First-principles data

bare anatase TiO2(101), F atom (bonded to N; one of 3 alike) of intact adsorbed NF3, coverage 0.86 per nm² | r²SCAN+rVV10 (remark: at best metastable, as a reacted form is lower) | interatomic distance between bonded F and N atoms 1.37 Å | height h above the top non-H atom of the adsorbate-free slab 2.3 Å